Calculated properties

a (11-20)-oriented AsF6Tl surface (space group R-3) (slab thickness = 7.6 Å) was studied in HSE, where its electron affinity equals 3.23 eV.
Within GGA-PBEsol, a (010)-oriented LuO4Y surface (space group Cm) (slab thickness = 3.6 Å) is found to have an electron affinity of 1.98 eV.
a (11-20)-oriented Cr2O6Y surface (space group P-31m) (slab thickness = 9.8 Å) was studied in HSE, where its electron affinity equals 5.11 eV.
Within TM, a (010)-oriented Cd2MgSTe2 surface (space group Imm2) (slab thickness = 6.6 Å) is found to have an electron affinity of 3.71 eV.
Within GGA-PBEsol, a (11-20)-oriented AgAuK2Te2 surface (space group P-6m2) (slab thickness = 7.0 Å) is found to have an electron affinity of 3.07 eV.
A 2D slab of BrCl2Tl (space group Cm) (1 monolayer) was studied in LDA (remark: doubtful), where its electron affinity equals 5.55 eV.
a (11-20)-oriented As2CdNa4 surface (space group R-3m) (slab thickness = 7.7 Å) was studied in HISS, where its electron affinity equals 3.09 eV.
Within rev-vdW-DF2, the (100) surface of Cs2CaI4 (space group I4/mmm) (15.1 Å film) is found to have an electron affinity of 2.16 eV.
a (100)-oriented Li3NbO4 surface (space group I4/mmm) (slab thickness = 6.1 Å) was studied in GGA-PBEsol, where its electron affinity equals 4.44 eV.
P substituting for C in a sheet of CoC4N2H4Cl2 (1 in 8) was studied in HSE (remark: doubtful: the run may have ended in a false, metastable or unconverged electronic or spin state), where its electron affinity equals 4.30 eV.
Within PBEsol+D3(BJ), a 2D slab of Ga6SSe3Te2 (space group Cm) (1 monolayer) (remark: doubtful) is found to have an electron affinity of 3.60 eV.
a (11-20)-oriented CsORb surface (space group R3m) (slab thickness = 8.2 Å) was studied in GGA-PBEsol, where its electron affinity equals 1.37 eV.
Within rev-vdW-DF2, the (010) surface of Cu2CdSiSe3Te (space group Cm) (12.3 Å film) is found to have an electron affinity of 4.52 eV.
a (110)-oriented fergusonite LuNbO4 surface (space group C2/c) (slab thickness = 9.3 Å) was studied in r²SCAN+D3(BJ), where its electron affinity equals 1.79 eV.
a (010)-oriented GaPSbSr2 surface (space group P2_1/m) (slab thickness = 8.8 Å) was studied in r²SCAN+SOC, where its electron affinity equals 3.11 eV.
a (100)-oriented Br2Cl4Cs2Sn surface (space group I4/mmm) (slab thickness = 7.5 Å) was studied in r²SCAN, where its electron affinity equals 4.34 eV.
The (100) surface of Cs2PbBr4 (space group C2/m) (6.2 Å film) was studied in TASK, where its electron affinity equals 0.66 eV.
Within HSE, the (010) surface of InAlSe2 (space group P-1) (10.1 Å film) is found to have an electron affinity of 3.77 eV.
Within HSE, the (010) surface of Rb2HOBr (space group P21/m) (11.0 Å film) is found to have an electron affinity of 1.18 eV.
a (100)-oriented F6K2NaSc surface (space group I4/m) (slab thickness = 8.9 Å) was studied in GGA-PBEsol, where its electron affinity equals 1.81 eV.
a (010)-oriented Al2NP surface (space group Cm) (slab thickness = 10.4 Å) was studied in r²SCAN, where its electron affinity equals 2.98 eV.
Within HSE, a (100)-oriented Ge3N4O3Y2 surface (space group P-42_1m) (slab thickness = 11.7 Å) is found to have an electron affinity of 2.73 eV.
A sheet of 4H-PbI2 (space group P63mc) (3 layers) was studied in rev-vdW-DF2, where its electron affinity equals 4.08 eV.
Within LAK, a (001)-oriented AgCl3Na2 surface (space group I4/mmm) (slab thickness = 8.3 Å) is found to have an electron affinity of 2.32 eV.
Within r²SCAN, a (100)-oriented Ag2HgI2S surface (space group Cmc2_1) (slab thickness = 6.8 Å) is found to have an electron affinity of 4.13 eV.
A sheet of Hf3S2Se3Te (space group Cm) (2 layers) was studied in optB86b-vdW, where its electron affinity equals 5.04 eV.
a (100)-oriented ordered Mg0.25Zn0.75O surface (space group I4/mmm) (slab thickness = 10.6 Å) was studied in PBEsol+D3(BJ), where its electron affinity equals 3.79 eV.
A (100)-cut slab of Br5InNa4 (parent-cubic {310} orientation, thickness of about 14 Å, with replacement of the outermost sodium by lithium) was studied in GGA-PBEsol, where its electron affinity equals 2.20 eV.
Within LDA, a (100)-oriented AsIn6P5 surface (space group C2) (slab thickness = 6.3 Å) is found to have an electron affinity of 4.80 eV.
A 2D slab of Pt4S3Se7V (space group Cm) (2 layers thick) was studied in mBEEF (remark: doubtful), where its electron affinity equals 5.37 eV.
A sheet of MgI2 (space group R-3m) (3 layers) was studied in HSE06+D3, where its electron affinity equals 2.54 eV.
Within r²SCAN, a (010)-oriented MnS4TiV surface (space group Cm) (slab thickness = 8.1 Å) (remark: doubtful) is found to have an electron affinity of 5.06 eV.